{"formula": "intermetallic Sc6CuSn2", "sg": "P-62m, No. 189", "xc": "DFT-r2SCAN", "colour parameter L*": 71, "colour parameter a*": -4, "b* value": 0.00, "colour coordinate C* (CIELAB)": 4}
{"formula": "silver mercury protactinium bromide (AgHgPaBr6)", "sg": "P-31c, No. 163", "xc": "r²SCAN+rVV10", "barycentre of the filled part of the Pa 5f band referenced to the valence band edge E_v [eV]": -2.07, "number of electrons in occupied 4p states per Br atom": 5.2, "barycentre of the filled part of the Br 4p band referenced to the valence band edge E_v [eV]": -2.67}